Relaxed structures from a DFT study of the reaction Cu(P(CH3)3)(Cp)* → Cu(P(CH3)3)* + (Cp)* on Al-terminated θ-CuAl2(001) precovered with 2.7 CH3CH(CH2)CH3 per nm²

They can include metastable forms and reference structures, such as a clean host or a free molecule. Learned potentials proposed many of the starting structures, and made any amorphous part.

A slab (Al80C20Cu30H45), relaxed in rev-vdW-DF2 with the first 60 atoms held:
175
Lattice="13.5152 0 0 0 13.5152 0 0 0 27.5" pbc="T T F"
Al 2.275 0.068 6
Al 5.474 0.428 6
Al 13.447 2.275 6
Al 3.131 2.635 6
Al 7.681 2.771 6
Al 10.88 3.131 6
Al 5.338 4.978 6
Al 8.537 5.338 6
Al 13.087 5.474 6
Al 2.771 5.834 6
Al 10.744 7.681 6
Al 0.428 8.041 6
Al 4.978 8.177 6
Al 8.177 8.537 6
Al 2.635 10.384 6
Al 5.834 10.744 6
Al 10.384 10.88 6
Al 0.068 11.24 6
Al 8.041 13.087 6
Al 11.24 13.447 6
Cu 0 0 7.218
Cu 9.461 1.352 7.218
Cu 5.406 2.703 7.218
Cu 1.352 4.055 7.218
Cu 10.812 5.406 7.218
Cu 6.758 6.758 7.218
Cu 2.703 8.109 7.218
Cu 12.164 9.461 7.218
Cu 8.109 10.812 7.218
Cu 4.055 12.164 7.218
Al 3.987 0.924 8.435
Al 7.186 1.284 8.435
Al 11.736 1.419 8.435
Al 1.419 1.779 8.435
Al 9.393 3.627 8.435
Al 12.591 3.987 8.435
Al 3.627 4.122 8.435
Al 6.826 4.482 8.435
Al 1.284 6.33 8.435
Al 4.482 6.69 8.435
Al 9.033 6.826 8.435
Al 12.232 7.186 8.435
Al 6.69 9.033 8.435
Al 9.889 9.393 8.435
Al 0.924 9.529 8.435
Al 4.122 9.889 8.435
Al 12.096 11.736 8.435
Al 1.779 12.096 8.435
Al 6.33 12.232 8.435
Al 9.529 12.591 8.435
Cu 0 0 9.653
Cu 9.461 1.352 9.653
Cu 5.406 2.703 9.653
Cu 1.352 4.055 9.653
Cu 10.812 5.406 9.653
Cu 6.758 6.758 9.653
Cu 2.703 8.109 9.653
Cu 12.164 9.461 9.653
Cu 8.109 10.812 9.653
Cu 4.055 12.164 9.653
Al 2.299 0.1 10.787
Al 13.462 2.298 10.827
Al 3.14 2.634 10.817
Al 7.687 2.817 10.798
Al 10.924 3.162 10.801
Al 5.327 4.999 10.812
Al 8.544 5.351 10.831
Al 2.792 5.833 10.809
Al 0.394 7.976 10.777
Al 2.646 10.379 10.815
Al 5.821 10.654 10.8
Al 10.397 10.926 10.772
Al 0.106 11.233 10.802
Al 7.976 13.117 10.766
Al 11.246 13.47 10.826
Al 5.406 0.454 10.906
Al 13.066 5.436 10.862
Al 10.771 7.679 10.878
Al 4.977 8.113 10.891
Al 8.164 8.538 10.864
Cu 0.01 0.025 12.123
Cu 9.488 1.381 12.112
Cu 1.349 4.051 12.14
Cu 2.722 8.072 12.132
Cu 12.185 9.463 12.118
Cu 8.099 10.805 12.088
Cu 4.061 12.17 12.135
Cu 5.376 2.682 12.158
Cu 10.88 5.455 12.206
Cu 6.729 6.787 12.187
Al 1.66 1.716 13.009
Al 11.821 1.666 12.978
Al 3.691 4.323 13.002
Al 1.091 6.409 12.977
Al 9.894 9.416 13.041
Al 0.962 9.571 13.034
Al 4.265 9.835 13.013
Al 12.022 11.788 13.045
Al 6.381 12.289 13.007
Al 7.224 1.272 13.058
Al 9.363 3.672 13.077
Al 6.84 4.473 13.101
Al 9.046 6.899 13.063
Al 1.778 12.069 13.067
Al 9.513 12.599 13.069
Al 12.728 4.288 13.529
Al 4.537 6.917 13.543
Al 6.9 9.019 13.478
Al 4.172 0.822 13.556
Al 12.023 7.406 13.605
H 0.178 2.088 15.246
H 12.849 10.186 15.202
H 6.949 10.694 15.308
C 7.033 9.592 15.415
C 4.572 0.642 15.533
C 12.685 4.003 15.531
H 1.923 7.13 15.476
H 4.465 11.99 15.492
H 1.915 3.884 15.631
C 4.709 6.922 15.558
C 12.046 7.462 15.635
H 9.162 9.484 15.624
H 2.097 12.938 15.56
H 5.651 0.837 15.667
H 11.614 3.804 15.73
H 8.274 7.134 15.777
H 5.766 7.169 15.751
H 4.594 5.862 15.86
H 11.284 6.722 15.945
H 13.019 6.99 15.871
H 6.117 9.28 15.944
H 3.709 8.802 15.974
H 4.049 1.469 16.05
C 0.038 2.845 16.055
H 12.933 4.925 16.081
C 12.959 9.789 16.224
C 4.201 12.814 16.189
H 10.922 9.172 16.33
C 8.27 9.273 16.255
H 0.467 9.389 16.319
C 3.784 7.789 16.424
C 1.425 3.343 16.459
C 2.38 7.19 16.48
C 11.909 8.716 16.515
C 2.698 12.72 16.464
C 8.326 7.8 16.658
H 2.083 2.513 16.759
H 2.41 11.719 16.824
H 11.905 1.692 16.909
H 2.418 6.167 16.889
H 12.866 10.64 16.918
H 1.709 7.783 17.12
C 12.879 2.105 17.216
H 9.252 7.565 17.203
H 8.405 11.239 17.197
H 2.399 13.458 17.228
H 1.343 4.038 17.311
H 7.476 7.543 17.311
H 6.071 12.585 17.294
C 8.371 10.178 17.489
C 4.987 12.576 17.483
H 13.504 1.272 17.579
C 4.325 7.953 17.851
H 5.312 8.437 17.857
H 4.73 11.604 17.936
C 11.978 8.325 17.999
H 12.702 2.793 18.059
H 7.494 10.039 18.143
H 9.273 9.956 18.081
H 12.969 7.906 18.238
H 4.766 13.366 18.22
H 4.43 6.968 18.336
H 11.228 7.561 18.253
H 3.645 8.564 18.467
H 11.815 9.197 18.653
